Calculated properties

## a-In-Zn-O (cation ratio In:Zn = 1:2), O atom (neighbours Zn at 1.86 Å (which has 3 O), Zn at 1.90 Å (4 O), Zn at 1.94 Å (4 O); 3.28 Å from the defect) at an O vacancy (charge 0; the missing O was bonded to 1 In and 3 Zn; nearest metals In at 1.3 Å, Zn at 1.7 Å, Zn at 2.4 Å, Zn at 2.6 Å and Zn at 3.5 Å), 1 eV smearing, energy calibration from the experimental ZnO peak position
r2SCAN with half a core hole results
remark: such values missed their lab check; a learned potential made the glass
oxygen K-edge photoabsorption onset (defined by σ reaching 0.25 Mb): 530.80 eV
intensity-weighted mean energy of the O K-edge absorption (528–548 eV): 538.57 eV
E$_{peak}$ (O K-edge XAS, peak 1 of 2): 531.5 eV
energy of the 2nd of 2 maxima in the oxygen K-edge X-ray absorption spectrum: 536.6 eV

## hydroxylated (0001) slab of wurtzite ZnO (bridging OH: 5.6 nm⁻²), surface O atom (bonded to 2 H and Zn; donating an H bond to O; 0.6 Å above the adsorbate-free surface's top heavy atom) beside intact adsorbed CO2, coverage 0.92 × 10¹⁴ cm⁻²
r2SCAN ΔSCF on r2SCAN+rVV10 geometries results
remark: the slab has an unscreened polarization field; the slab's own field lowers the top's lines by roughly 0.2 eV against the substrate's; a bond of the surface opens
binding energy E$_{b}$ of the oxygen 1s level with respect to the vacuum level of the surface without adsorbates (calibrated to one measured line): 536.54 eV
O 1s binding energy shift relative to the substrate peak: 3.26 eV
initial-state O 1s chemical shift referenced to the substrate signal: 1.28 eV

## c-In$_{2}$O$_{3}$, Mg$_{\mathrm{In}}$–Zn$_{\mathrm{In}}$ pair, charge -1, spin 1/2, on the In site with 6 O at a mean 2.18 Å and the In site with 6 O at a mean 2.19 Å, about C1 symmetry, nucleus: In with 6 O at 2.13 to 2.25 Å, 4.8 Å from the atom with the most spin
r2SCAN on HSE06 geometries results
remark: this charge is never the stable one; the sign means little, as η is near 1
C$_{Q}$(¹¹⁵In): 98.1 MHz

## the reaction Ru(dmbd)(CO)3* → Ru(CH3C(CH)C(CH2)CH3)(CO)3* + H* on Ru(0001) precovered with 7.5 CO per nm², 1.59 nm² cell, dmbd: 2,3-dimethylbutadiene
harmonic transition-state theory on rev-vdW-DF2 results
remark: this method missed its lab check on clean surfaces' barriers; the barrier may be too high, as the path starts above the reactants' lowest state; only an estimate, as no saddle converged; may be too fast, as any rise to the separated fragments isn't counted
log10 of the forward rate coefficient in s⁻¹ at 200 °C: 5.1
log10 of the forward rate coefficient in s⁻¹ at 300 °C: 6.6
log10 of the forward rate coefficient in s⁻¹ at 400 °C: 7.7
log10(s$_{r}$) at 300 °C, with s$_{r}$ the reactive sticking coefficient without blocking by the layer: 0.0

## 6-atom Nb cluster on the bare GaN(10-10) surface, non-reacted adsorption configuration
PBEsol results
remark: the same calculation in r2SCAN+rVV10 missed its lab check; a larger cell may hold a lower, longer shape; rests on an intact structure that is metastable against reacting with the surface; the flat form isn't level
heaped or upright minus flat-lying energy difference: 0.61 eV

## sapphire (Al$_{2}$O$_{3}$), Si$_{\mathrm{Al}}$–H$_{\mathrm{i}}$ pair, M$_{tot}$ = 0 μ_B at q = +2, M$_{tot}$ = 1 μ_B at q = +1
HISS results
remark: it has rearranged away from the named sites; one charge is never the lowest (negative U); the pair isn't bound at some charges; such values missed their lab check
vertical photoionization energy for electron emission from charge state +1: 7.67 eV
vertical emission energy for recombination of a valence band hole with the defect in charge state +1: 1.78 eV

## interstitial O in amorphous In-Ga-Zn oxide (In:Ga:Zn = 2:3:1), charge -2, as an oxide ion, with O bonded to Ga at 1.91 Å, In at 2.08 Å, In at 2.23 Å, In at 2.45 Å
r2SCAN results
remark: a learned potential made the glass
highest defect-mode frequency in the harmonic, fixed-host approximation: 548 cm^-1
AIM charge q(O) of that atom: -1.27 e

## the gas-phase ligand exchange MoH(O)2Cl + AlH3 → MoH2(O)2 + AlH2Cl
ωB97X-D3(BJ) results
entropy of the singlet transition state for step 1 of 2 relative to the separated reactants at 298 K and 1 bar: -156.4 J/(mol K)
zero-point correction to the barrier measured from the separated reactants for step 1 of 2 on the singlet pathway: 10.7 kJ/mol